Calculated properties

We ran ωB97X-D3(BJ) on gaseous La(NHMe)3⁻ (doublet, anion of: tris(methylamido)lanthanum) and found that its r(La-N) (center to ligand) is 2.337 angstrom, its N-La-N bond angle (min.) is 110 degrees and its largest N–La–N bond angle is 111 degrees. When the elementary step CH3CH(CH3)NCH2* + * → CH3CH(CH3)NCH* + H* on NiAl(100) with Al termination is calculated with rev-vdW-DF2 (remark: this method missed its lab check), the activation barrier relative to the adsorbed reactant is 0.65 eV and the transition-state energy relative to the gas-phase reactant is -2.10 eV. We ran HSE06 on Ba on Hf's site next to interstitial Li in monoclinic HfO2 (P21/c) (charge 0, spin 1/2, about C1 symmetry, nucleus: O with 3 Hf at 2.04 to 2.12 Å, 2.63 Å from the atom with the most spin) (remark: this charge is never the stable one) and found that its oxygen-17 hyperfine interaction tensor eigenvalue closest to zero is -2.46 MHz, its intermediate-magnitude principal value of the ¹⁷O hyperfine tensor is -2.62 MHz, its largest-magnitude principal value of the ¹⁷O hyperfine tensor is -16.7 MHz and its core-polarization contribution to the ¹⁷O isotropic hyperfine coupling constant is 3.70 MHz. When the ligand transfer F* + SOCl2 → Cl* + SOFCl, which hands Cl to a top Sc atom (originally bonded to 5 F) on fivefold-coordinated site on ScF3(100) (1.62 nm² surface cell) is calculated with rev-vdW-DF2//r2SCAN+rVV10 (remark: r2SCAN+rVV10 missed its lab check on barriers; a lower path may exist), the activation barrier relative to the adsorbed state is 0.80 eV, the relative energy of the transition state, with the separated reactants as zero is -0.17 eV, the reverse barrier from the adsorbed products is 0.29 eV and the overall activation barrier including product desorption (maximum energy increase from any state to a subsequent one) is 1.12 eV. We ran ωB97M-V//ωB97X-D3(BJ) on the ligand-exchange pathway from Pt(CH3)F5 + Al(CH3)3 to Pt(CH3)2F4 + Al(CH3)2F in the gas phase (remark: not checked against measurements; a species has a lower, rearranged form; strong spin-orbit coupling is left out; a species is a high-lying triplet, not what would really form) and found that its ΔH_rxn at 298 K is -414.3 kJ/mol, its Gibbs free energy of reaction at 100 °C and 1 bar is -409.3 kJ/mol, its Gibbs free energy of reaction at 200 °C and 1 bar is -408.1 kJ/mol, its Gibbs free energy of reaction at 300 °C and 1 bar is -406.8 kJ/mol and its Gibbs free energy of reaction at 400 °C and 1 bar is -405.5 kJ/mol. We ran r2SCAN+rVV10 on Mo_Si near the amorphous SiO2/MoS2 monolayer heterointerface (within a-SiO2, 3.1 Å beyond interface 2, first shell of 4 O) (remark: one site in one model; shallow levels aren't counted; includes a wider rearrangement of the stack) and found that its equilibrium charge state at EF = E_VBM of monolayer MoS2 is 1 e and its ground-state defect charge q with εF at the monolayer MoS2 conduction-band minimum is 0.00 e. We ran optB88-vdW on rev-vdW-DF2 geometries on an ordered monolayer of the thiol C12H26S (R-SH → RS* + ½ H2, R = dodecyl) on Ti(0001) (clean surface) (coverage 4.49 molecules nm⁻², 1 per surface cell) (remark: this kind of calculation missed its lab check; r2SCAN+rVV10's magnetism here may be an artefact; such changes were mostly too negative; noisy by about 0.05 eV; without spin, though the layer may be magnetic) and found that its ΔWF upon coating is -1.91 eV. When polar o-HfO2 with 6.25% of the cations replaced by La, placed by filling adjacent cation planes normal to its b axis in turn, and 1.56% of the O sites vacant for compensation (unclamped Hf30La2O63 supercell, homogeneous polarization inversion via centrosymmetric Pbcm, O shifting across the cation planes) is calculated with PBEsol (remark: the same calculation in r2SCAN+rVV10 missed its lab check; real films switch at far lower fields), the intrinsic coercive field for forward switching, from the steepest slope of the energy path is 19.0 MV/cm and the homogeneous-switching coercive field from the path's steepest slope, backward is 18.3 MV/cm. We ran PBEsol (partly with r2SCAN force constants) + T-matrix and Boltzmann transport on Cr at the Ga position in zinc-blende GaP (F-43m, cubic) (charge state -1, 4 unpaired electrons, free-carrier scattering neglected, defect concentration 1 × 10²⁰ cm⁻³) (remark: the same calculation in r2SCAN missed its lab check on dopants that give free carriers; the defect's scattering is probably a little low; leaves out scattering by the defect's spin or reorientation; rough, as its electronic state depends on the k-points; sensitive to a small gap between the defect's levels) and found that its phonon heat conductivity at a temperature of 200 K is 26.9 W m⁻¹ K⁻¹, its phonon heat conductivity at a temperature of 400 K is 17.5 W m⁻¹ K⁻¹ and its phonon heat conductivity at a temperature of 600 K is 13.3 W m⁻¹ K⁻¹. When Mg on Si's site next to interstitial Li in alpha-quartz SiO2 (P3221) (charge 0, spin 1/2, about C1 symmetry, nucleus: Si with 4 O at 1.59 to 1.67 Å, 1.67 Å from the atom with the most spin) is calculated with r2SCAN on HSE06 geometries (remark: the isotropic part lacks core polarization), the ²⁹Si Fermi contact term is 33.1 MHz and the anisotropic part b of the silicon-29 hyperfine interaction (where A∥ = a + 2b) is -0.60 MHz. We ran r2SCAN with HSE06 band edges on interstitial Fe in HfSiO4 (I41/amd) (remark: a lower state may be missing; less sure for a partly filled d or f shell; a charge may not be stable; an unsure finite-size correction; the carriers may be the host's own; the host's gap may be too narrow) and found that its (4+/3+) transition level above the valence band is 0.30 eV and its (4+/3+) transition level below the conduction band is 6.95 eV. When the post-reaction complex of the ligand exchange NbCl5 + In(CH3)3 → Nb(CH3)Cl4 + In(CH3)2Cl in the gas phase (singlet state) is calculated with ωB97X-D3(BJ), the entropy relative to the separated reactants at 298 K and 1 bar is -185.2 J/(mol K), the r(Cl–In) for the extra bond linking the two reactants is 2.57 angstrom, the Cl-In Mayer bond order (extra bond between the reactants) is 0.41 and the Hirshfeld group charge Q of the atoms originating from the first reactant is -0.11 e. We ran r2SCAN on an In atom (bonded to 5 O and 1 H; to 6 O without the defect; 2.27 Å from the defect) at an O vacancy holding one H (charge -1; as H on metal; the missing O was bonded to 2 In and 2 Ga; nearest metals Ga at 1.8 Å, In at 2.4 Å, Ga at 2.5 Å, In at 3.1 Å and In at 3.3 Å) in In-Ga-Zn oxide (amorphous, 2:3:1 metal atomic ratio) (remark: not checked against measurements; a learned potential made the glass; it may ionize in a larger cell; metals trap two of the electrons, and in HSE06 such forms are almost never as stable as charge +1; without the cell's charged background, about 0.2 eV higher per unit of positive charge; with the core hole its sign may differ) and found that its In 1s binding energy shift in the initial-state approximation, relative to the In mean in the pristine film is 0.30 eV and its initial-state In 1s core-level binding energy shift relative to the same atom in the defect-free structure is 0.54 eV. We ran r2SCAN on the 19 O atoms (those within 4 Å of the defect) at an O vacancy with one H 3.5 Å away (charge -1; as H on metal; the missing O was bonded to 1 In and 3 Zn; the metals nearest to the vacant site are Zn at 1.5 Å, Zn at 2.0 Å, Zn at 2.1 Å, In at 2.1 Å and In at 3.5 Å) in non-crystalline In-Zn oxide of metal composition In:Zn = 1:3 (remark: not checked against measurements; a learned potential made the glass; it may ionize in a larger cell; metals trap two of the electrons, and in HSE06 such forms are almost never as stable as charge +1; without the cell's charged background, about 0.2 eV higher per unit of positive charge) and found that its mean O 1s binding energy shift in the initial-state approximation, relative to the same atoms without the defect is -0.07 eV. When SiH3N(CH3)2 + SiHCl → CH3N(CH3)SiH2SiH2Cl (insertion, gas phase) is calculated with ωB97X-D3(BJ), the activation entropy ΔS‡ at 298 K and 1 bar for the singlet pathway from isolated reactants is -174.3 J/(mol K) and the vibrational zero-point component of Δ‡H on the singlet PES referenced to the separated reactants is 6.3 kJ/mol. When an O atom (bonded to 2 Hf at 1.92 to 1.93 Å with an angle of 135°; 1.2 Å from the defect's centre; 2.5 Å into the amorphous HfSiO4 from the interface) at an O vacancy (charge 0; 2.8 Å into the amorphous HfSiO4 from the interface) in a stack of HfSiO4/Si(001) is calculated with HSE06 ΔSCF (remark: atoms' shifts narrowly missed their lab check; one small model of the interface; includes a wider rearrangement of the stack; atoms move off their sites), the O 1s core-level shift with respect to the mean binding energy in the interior of a-HfSiO4 without the defect is -1.25 eV.